According to r2SCAN+rVV10, the reaction Zn-O + HF → Zn-F + H-O of one molecule with one Zn-O bond in vitreous Zn2SiO4 (representative Zn–O bond of 1.95 Å, attacked Zn 4-coordinated by O, leaving O bonded to 1 Si and 2 Zn at 109° and 135° to the bond, transition state) (remark: a learned potential made the glass; other bonds change too; the attacked bond doesn't fully break; a higher saddle may lie on the way) has a separation between the Zn under attack and the departing O of 2.51 angstrom, a Zn–F distance (attacked atom to the molecule's F) of 2.44 angstrom, a r(F_mol···H_transferred) of 1.35 angstrom and a distance between the leaving O and the transferred H of 1.03 angstrom.